Calculated properties

Q: What does r²SCAN on HSE06 geometries give for the Si-Mn pair (Si_{Ga}–Mn_{Ga}) in wurtzite GaN (space group P63mc) (charge +1, spin 2, about Cs symmetry, nucleus: Mn with 4 N at 1.94 to 2.09 Å, part of the defect and with the most spin) (remark: transition-metal guests' couplings missed their lab check; the orbital term is left out, and may be large)?
A: The A_iso(⁵⁵Mn) is -66.2 MHz and the uniaxial hyperfine parameter b of manganese-55 (defined by A∥ = a + 2b) is 19.6 MHz.

Task: estimate the DD-PBE0 on HSE06 geometries result for Al-site Mn (Mn_{Al}) in alpha-Al2O3 (space group R-3c) (charge +1, spin 3/2, about C3 symmetry, nucleus: Mn with 6 O at 1.87 to 1.92 Å, part of the defect and with the most spin) (remark: transition-metal guests' couplings missed their lab check; the orbital term is left out, and may be large).
Answer: A_iso(⁵⁵Mn) -125 MHz and uniaxial hyperfine parameter b of manganese-55 (defined by A∥ = a + 2b) 1.19 MHz

Task: estimate the HSE06 result for Ga-site Mn (Mn_{Ga}) in zinc blende GaAs (space group F-43m) (charge -1, spin 5/2, about Td symmetry, nucleus: Mn with 4 As at 2.51 Å, part of the defect and with the most spin) (remark: transition-metal guests' couplings missed their lab check; the orbital term is left out, and may be large).
Answer: A_iso(⁵⁵Mn) -67.5 MHz and uniaxial hyperfine parameter b of manganese-55 (defined by A∥ = a + 2b) 0.00 MHz

Q: What does DD-PBE0 on HSE06 geometries give for the Mn-Ga pair (Mn_{i}–Ga_{Si}) in Si-I (charge 0, spin 2, about Cs symmetry, nucleus: Mn with 9 Si at 2.45 to 2.80 Å and 1 Ga at 2.49 Å, part of the defect and with the most spin) (remark: transition-metal guests' couplings missed their lab check; the orbital term is left out, and may be large)?
A: The A_iso(⁵⁵Mn) is -90.1 MHz and the uniaxial hyperfine parameter b of manganese-55 (defined by A∥ = a + 2b) is -11.8 MHz.